First-principles data

With DFT-r2SCAN, we obtain for Cu2CaSb2O4Se2 (C2/m, No. 12) a N(E) within ~0.4 eV of EF of 0.343 states/eV per atom.
With DFT (LDA), we obtain for V_Cd[0] (site 1 of 2) in Zn4Cd2SeTe5 (P3m1, No. 156) (supercell of 36 atoms) (remark: doubtful) a total spin moment per cell of 0.246 μ_B and a largest atomic spin magnetic moment of 0.050 μ_B.
With PBEsol+DMFT, we obtain for Pd2Co3 (P-6m2, No. 187) a maximum long-time d-shell magnetic moment in the paramagnetic phase of 1.732 μ_B and a largest instantaneous d-shell magnetic moment of 1.958 μ_B.
With DFT-r2SCAN, we obtain for Ni_Au in AuBa2 (I41/amd, No. 141) (1/8 substitution) a N(E) within ~0.4 eV of EF of 0.832 states/eV per atom.
With DFT-HSE06, we obtain for Hf12Ta8Ga11Ge (Amm2) a N(E) within ~0.4 eV of EF of 0.320 states/eV per atom.
Calculations on a (101)-oriented Ir5Ti4Sc surface (P4/mmm, No. 123) (8.7-Å-thick slab) with DFT-HSE06 yield an E_vac − EF of 3.73 eV.
With DFT-PBEsol, we obtain for Pd2Sc2Ca (P4/mbm, No. 127) a N(E) within ~0.4 eV of EF of 0.846 states/eV per atom.
With HSE03, we obtain for a (11-20)-oriented Sn6Cu5Co surface (R-3, No. 148) (10.6-Å-thick slab) (remark: doubtful: it includes the strain energy of another functional's geometry) a surface energy per unit area of 0.98 J/m².
With TASK, we obtain for NdGa6 (P4/nbm) a N(E) within ~0.4 eV of EF of 0.435 states/eV per atom, a spin polarization P close to the Fermi level of 48.07 % and a largest atomic spin magnetic moment of 3.232 μ_B.
With DFT-r2SCAN, we obtain for a (110)-oriented Au4HfMg3 surface (P4/mmm, No. 123) (4.6-Å-thick slab) (remark: doubtful) a N(E) within ~0.2 eV of EF of 0.670 states/eV per atom.
Calculations on Mo substituting for Zr in SrZrO3 (Pnma) (25% Mo) with SCAN yield a total spin moment per cell of 2 μ_B and a largest atomic spin magnetic moment of 1.575 μ_B.
Calculations on NiGa7Co8 (Cmmm, No. 65) (middle dopant–dopant configuration) with PBEsol+DMFT yield a maximum long-time d-shell magnetic moment in the paramagnetic phase of 0.297 μ_B and a largest instantaneous d-shell magnetic moment of 1.399 μ_B.
With DFT-PBEsol, we obtain for V_N[0] (next to 6 Zr) in Zr3YN4 (Pm-3m, No. 221) (32-atom host supercell, chemical potentials taken from the elemental phases) (remark: doubtful) a ΔEf of 3.47 eV.
Calculations on a (11-20)-oriented MoZnN2 surface (P63/mmc, No. 194) (4.3-Å-thick slab) with DFT-r2SCAN yield a surface energy per unit area of 2.58 J/m².
With DFT-HSE06, we obtain for the (101) surface of SrCa3Zn2 (P4/mmm) (14.3 Å film) a computed electronic band gap of 0.00 eV.
With r²SCAN+SOC, we obtain for BiIn4Ag2SbTe4 (C222, No. 21) an E_f of -0.29 eV atom⁻¹.